First-principles data

We ran r2SCAN on Ca2Al2SiO7 (100) [P2_1] (terminated by a half-occupied layer of Ca over Ca, from the bulk band edges) and found that its ionization energy is 3.7 eV. When CuAu-ordered GaAlAs2 (001) (terminated by a half-occupied layer of Ga over As, from the bulk band edges) is calculated with HSE06, the ionization energy is 5.3 eV.